Crystal; Symmetry; Theory; Result
CeW2B6; Immm; PBE; mean atomic volume 10.5 A^3/atom
cubic Ca₃YH₉; Pm3̄m; PBE; "calculated density 2.34 g/cm3; cohesive energy E_c 2.84 eV/atom; density of states at the Fermi energy 0.06 per eV per atom"
cubic MnOs; Pm3̄m; r2SCAN; "calculated density 15.13 g/cm3; cohesive energy E_c 5.73 eV/atom; density of states at the Fermi energy 0.43 per eV per atom"
triclinic TlIrF₈; P1̄; r2SCAN; ΔE_f -1.74 eV/atom
cubic RbFeO₂; Fd3̄m; r2SCAN; calculated direct gap E_g^dir 3.03 eV
tetragonal Hf₃Ga₁₁; P4/mmm; PBE; "G 33 GPa; Young's modulus 88 GPa"
cubic LiMnN; F4̄3m; r2SCAN; calculated direct gap E_g^dir 1.42 eV
NaCdBr3; R-3; r2SCAN+rVV10; net spin moment 0.00 Bohr magnetons per atom
monoclinic Li₅Cr₃O₈; C2; r2SCAN; "max. atomic moment 2.01 μB; μ_0M 0.61 T; magnetic energy difference ΔE = E_other − E_FM (lowest-energy other order) 6 meV per magnetic atom"
tetragonal CrNb₂O₆; P4₂/mnm; r2SCAN+U+rVV10; calculated bandgap 0.25 eV
hexagonal Y₅Bi₃F; P6₃/mcm; r2SCAN; mean atomic volume 25.5 A^3/atom
hexagonal BaPtAs; P6₃/mmc; r2SCAN; ΔE_f -1.13 eV/atom